According to GGA-PBE, ZrTi5N6 (C2/m) (-2% biaxial strain in the (001) plane) has a longest distance from N to its first shell of neighbours of 2.230 Å and a strain normal to the (001) plane of 1.217 %.